Calculated properties

formula  space group  case  functional  remark  result
bromellite (beryllium oxide)  -  Fe_Be  DD-RSH-CAM  less sure for a partly filled d or f shell; the host's gap may be too wide; this method missed its lab check  (-4/-2) charge transition level above the VBM 11.14 eV; (-4/-2) charge transition level below the CBM 0.52 eV
Ga7AlAs8  F-43m  Ti on Ga's site, an ordered alloy, on the 24g site with 4 As neighbours at a mean 2.46 Å  G₀W₀@r2SCAN + r2SCAN relaxation energies  spin-orbit coupling matters here, and is left out; less sure for a partly filled d or f shell; not converged with the cell's size; not checked against measurements  (0/+1) charge transition level above the VBM 0.82 eV
α-alumina  -  Mg_Al–V_Al, ground-state configuration in each charge state  r2SCAN  the spin is unsure; the pair may not be bound; its two charges lie on unlike sites or axes; not checked against measurements  (-2/-1) charge transition level above the VBM 0.70 eV; pressure derivative of the (-1/-2) level position above the valence-band maximum 19 meV/GPa; pressure coefficient of E_C − ε(-1/-2) 31 meV/GPa
α-TeO2  P41212  interstitial Pd  HSE06  a lower state may be missing; less sure for a partly filled d or f shell; the host's gap may be too narrow; this method missed its lab check  (+1/+2) charge transition level above the VBM 1.81 eV; (+1/+2) charge transition level below the CBM 2.38 eV; (0/+1) charge transition level above the VBM 2.17 eV; donor ionization energy (0/+1) 2.02 eV
Al3YN4  Cm  Re_Y, chemically ordered alloy  HSE06  spin-orbit coupling matters here, and is left out; less sure for a partly filled d or f shell; a charge may not be stable; the carriers may be the host's own; the host's gap may be too narrow  (+3/+4) charge transition level above the VBM 0.24 eV; (+3/+4) charge transition level below the CBM 3.49 eV
rhombohedral lanthanum aluminate  R-3c  V_Al, total magnetic moment 2 μB for q = +1 and 1 μB for q = 0, metastable configuration at q = 0  DD-r2SCAN  the same atoms are lower as another defect  (0/+1) charge transition level above the VBM 1.20 eV; donor ionization energy (0/+1) 5.04 eV
Al3GaP4  P-43m  Ni_Al, chemically ordered alloy  r2SCAN with HSE06 band edges  less sure for a partly filled d or f shell; this method missed its lab check  acceptor ionization energy (-1/0) 1.00 eV; (-1/0) charge transition level below the CBM 1.31 eV
vacancy of Pt beside an adatom of H in free-standing monolayer 1T-PtSe2  -  -  HSE06  an unsure charge correction; such values missed their lab check  (-2/-1) charge transition level above the VBM 2.46 eV; (-2/-1) charge transition level below the CBM -0.48 eV; charge-state transition energy E(-1/-2) on the absolute vacuum scale -3.67 eV
aluminum nitride  -  Re_Al, total magnetic moment 0 μB for q = 0 and 1 μB for q = -1, metastable configuration at q = -1  HISS  this method missed its lab check  acceptor ionization energy (-1/0) 5.13 eV; (-1/0) charge transition level below the CBM 1.48 eV
silicon carbodiimide nitride  Aea2  Fe_i  r2SCAN with HSE06 band edges  a lower state may be missing; less sure for a partly filled d or f shell; the carriers may be the host's own; a charge may not be stable; the host's gap may be too narrow  (-2/-1) charge transition level above the VBM 4.46 eV; (-2/-1) charge transition level below the CBM 1.31 eV
an extra Ru atom in amorphous HfO2  -  mean over cells' lowest sites  r2SCAN+rVV10 on r2SCAN geometries  not checked against measurements; a learned potential made the glass  (0/+2) charge transition level above the VBM 2.46 eV
diamond cubic Si  Fd-3m  Al on Si's site next to Sn on Si's site, net spin 1 μB at charge 0 and 0 μB at charge -1  HISS  the pair isn't bound at some charges; this method missed its lab check  acceptor ionization energy (-1/0) 0.31 eV; (-1/0) charge transition level below the CBM 1.11 eV
gallium antimonide  -  V_Sb, spin-polarized, total moment 1 μB at charge state 0 and 0 μB at charge state -1  HSE06  one charge is never the lowest (negative U); the same atoms are lower as another defect  acceptor ionization energy (-1/0) 0.34 eV; (-1/0) charge transition level below the CBM 0.43 eV
Al3InAs4  P-43m  Ar_i, chemically ordered alloy  r2SCAN with HSE06 band edges  the carriers may be the host's own; a lower state may be missing; a charge may not be stable  (0/+2) charge transition level above the VBM 0.28 eV; (0/+2) charge transition level below the CBM 1.87 eV
Ga-site As in free-standing GaSe single layer  -  -  HSE06  an unsure charge correction; a charge is only barely stable; such values missed their lab check  (-2/-1) charge transition level above the VBM 2.77 eV; (-2/-1) charge transition level below the CBM 0.07 eV; charge-state transition energy E(-1/-2) on the absolute vacuum scale -3.54 eV
hexagonal lanthanum oxide  P-3m1  C_O, total magnetic moment 0 μB for q = +4 and 1 μB for q = +3, metastable configuration at q = +4  DD-r2SCAN  one charge is never the lowest (negative U)  (+3/+4) charge transition level above the VBM 3.08 eV; (+3/+4) charge transition level below the CBM 2.96 eV
cubic yttrium oxide  Ia-3  Ge_Y–Hf_Y, ground-state configuration in each charge state  r2SCAN  not checked against measurements  (-2/-1) charge transition level above the VBM 4.34 eV; pressure derivative of the (-1/-2) level position above the valence-band maximum 25 meV/GPa; pressure coefficient of E_C − ε(-1/-2) 2 meV/GPa
alpha-quartz silica  P3221  Ge_Si–Na_i, total magnetic moment 1 μB for q = 0 and 0 μB for q = -1, metastable configuration at q = -1  HSE06  one charge is never the lowest (negative U)  acceptor ionization energy (-1/0) 5.44 eV; (-1/0) charge transition level below the CBM 2.38 eV
beta-silicon nitride  -  C_Si–Ti_Si, total magnetic moment 1 μB for q = -1 and 0 μB for q = -2, metastable configuration at q = -2  HSE06  it has rearranged away from the named sites  (-2/-1) charge transition level above the VBM 4.43 eV; (-2/-1) charge transition level below the CBM 1.33 eV
platinum interstitial in hydrogenated silicon nitride glass (SiN:H), 20 at.% hydrogen  -  cell average, taking the minimum-energy configuration from each cell  HSE06 on r2SCAN geometries  not checked against measurements; the glass is a bond-switching model; charge or spin leaves the guest in some cells; this method may prefer other sites  (0/+2) charge transition level above the VBM 1.05 eV
β-gallium oxide  C2/m  Zr_Ga–V_Ga, at Ga sites with 4 O neighbors (average 1.84 Å) and 4 O neighbors (average 1.84 Å), spin moment 1 μB in the -1 charge state and 0 μB in the -2 charge state, with the -1 charge state in a metastable structure  HSE06  it has rearranged away from the named sites; one charge is never the lowest (negative U)  (-2/-1) charge transition level above the VBM 1.48 eV; (-2/-1) charge transition level below the CBM 2.72 eV
gallium arsenide  -  V_As–H_i, total magnetization 0 μB (charge 0) and 1 μB (charge -1), defect in a metastable atomic configuration at charges 0 and -1  r2SCAN  one charge is never the lowest (negative U); this method missed its lab check  acceptor ionization energy (-1/0) 0.94 eV; (-1/0) charge transition level below the CBM 0.02 eV
4H-SiC  P63mc  vacancy of Si next to interstitial O, on the hexagonal site of Si, net spin 1 μB at charge +1 and 0 μB at charge 0  HSE06  the same atoms are lower as another defect; the spin is unsure; may be a broken-symmetry spin state  (0/+1) charge transition level above the VBM 0.70 eV; donor ionization energy (0/+1) 2.44 eV
MgZn3Se4  P-43m  interstitial Ag, an ordered alloy  DD-RSH-CAM + a hydrogenic model with r2SCAN's band mass  a lower state may be missing; less sure for a partly filled d or f shell; this method missed its lab check  (0/+1) charge transition level above the VBM 3.34 eV; donor ionization energy (0/+1) 0.03 eV